| Formula | Symmetry | Case | Theory | Remark | ΔE‡_diss(H2O*, r²SCAN) [eV] | r2SCAN H2O(g) dissociative chemisorption barrier [eV] | DFT-r2SCAN transition-state energy for bond cleavage in H2O [eV] |
|---|---|---|---|---|---|---|---|
| Nb12O29 | C2/m, monoclinic | (001) slab | r²SCAN | on (001), O next to Nb, H to O | 0.73 | 0.13 | 0.13 |